With HSE06 on r²SCAN+rVV10 geometries, we obtain for t-PbTi$_{0.750}$Zr$_{0.250}$O$_{3}$, 180° domain wall, (100) wall plane (180-site random alloy, single realization) (remark: not checked against measurements; may not be converged with the cell's length) a mean barrier for uniform one-step translation of the domain wall without kinks or nuclei of 73 mJ/m².

Calculations on the 180° domain boundary on (10-10) in wurtzite Al$_{0.833}$Mg$_{0.083}$Ti$_{0.083}$N (IDB*-type inversion domain wall (zigzag), one random occupation of a 216-site cell) with r²SCAN on r²SCAN+rVV10 geometries (remark: not checked against measurements; the path didn't fully converge) yield a mean barrier for uniform one-step translation of the domain wall without kinks or nuclei of 384 mJ/m².

Calculations on a 180° domain wall of (010) orientation in Hf$_{0.964}$Y$_{0.018}$Nb$_{0.018}$O$_{2}$ in its polar orthorhombic Pca2_1 structure (tetragonal distortion of opposite sign in the two domains, polar layers at the same height, Pbca locally, 1 random configuration, cell size 168 sites) with LDA on r²SCAN+rVV10 geometries (remark: not checked against measurements; its three steps pass no Y) yield a mean barrier for the wall to move one step, held flat (with oxygen crossing the cation plane) of 287 mJ/m².

Calculations on the 180° domain boundary on (10-10) in wurtzite Al$_{0.574}$Mg$_{0.213}$Zr$_{0.213}$N (IDB*-type inversion domain wall (zigzag), one random occupation of a 216-site cell) with PBEsol on r²SCAN+rVV10 geometries (remark: not checked against measurements; the path didn't fully converge) yield a mean barrier for uniform one-step translation of the domain wall without kinks or nuclei of 207 mJ/m².

With LDA on r²SCAN+rVV10 geometries, we obtain for the 180° domain wall on (10-10) in wurtzite Al0.833Mg0.083Zr0.083N (the zigzag inversion boundary IDB*, one random arrangement of 216 sites) (remark: not checked against measurements; the path didn't fully converge) a mean barrier for uniform one-step translation of the domain wall without kinks or nuclei of 339 mJ/m².

Calculations on t-PbTi$_{0.667}$Zr$_{0.333}$O$_{3}$, 180° domain wall, (100) wall plane (180-site random alloy, single realization) with r²SCAN on r²SCAN+rVV10 geometries (remark: not checked against measurements; the walls aren't all flat; the path didn't fully converge) yield a mean barrier for uniform one-step translation of the domain wall without kinks or nuclei of 53 mJ/m².

With HSE06 on r²SCAN+rVV10 geometries, we obtain for t-PbTi$_{0.833}$Zr$_{0.167}$O$_{3}$, 180° domain wall, (100) wall plane (180-site random alloy, single realization) (remark: not checked against measurements; the walls aren't all flat; may not be converged with the cell's length) a mean barrier for uniform one-step translation of the domain wall without kinks or nuclei of 94 mJ/m².

Calculations on the 180° domain wall on (10-10) in wurtzite Al0.583In0.417N (the zigzag inversion boundary IDB*, one random arrangement of 216 sites) with r²SCAN on r²SCAN+rVV10 geometries (remark: not checked against measurements; the path didn't fully converge) yield a mean barrier for uniform one-step translation of the domain wall without kinks or nuclei of 523 mJ/m².